DFT results

mBJ gives Al2BN3 (space group P3m1) (at 8 GPa) an effective mass of electrons of 0.41 mₑ.